We ran GGA-PBEsol on GaAlP2 (space group R3m) and found that its lowest ω_opt(Γ) (< 0 if imaginary) is 89.30 1/cm, its average ε_∞ is 9.456 and its long-wavelength index of refraction (isotropic average) is 3.075. We ran GGA-PBEsol on MnFe2Ga (space group I4/mmm) (+2.25% biaxial strain in the (001) plane, other dimensions held) and found that its net magnetic moment μ is 0.00 μB per atom. We ran HSE on NdS (space group Fm-3m) (-2.4% uniaxial strain along [001]) and found that its highest spin moment of any atom is 3.033 μB. When ordered Cd0.2Hg0.8S (space group R3m) is calculated with GGA-PBEsol, the mass per unit volume is 7.033 g cm⁻³, the average nearest-neighbor distance is 2.543 Å, the a is 4.158 Å, the c-axis length is 50.85 Å and the avg. NN distance at the Hg site (4 neighbors) is 2.548 Å. We ran GLLB-SC on ordered W0.75Mo0.25Se2 (space group Pmm2) (at 6 GPa) and found that its calculated lowest direct band-gap energy E_dir is 1.142 eV. When YScSi2O7 (space group C2) is calculated with r2SCAN+D3(BJ)-ATM (remark: doubtful), the m_h* (harmonic average over directions) is 2.322 m_0. When TiCrCN (space group R3m) is calculated with PET-OMat-S (machine-learned potential) (remark: not the ground state), the elastic stiffness constant C44 is 84.28 GPa, the Poisson's ratio from the Hill-averaged bulk and shear moduli is 0.291, the polycrystalline longitudinal sound velocity is 8.015 km/s, the v_t (polycrystal) is 4.352 km/s and the Debye temperature from elastic wave velocities is 684.8 K. We ran DFT-LDA on TiWAlC (space group P-6m2) (P-6m2 order with 33% unlike pairs) and found that its average volume per atom is 13.0 Å^3/atom.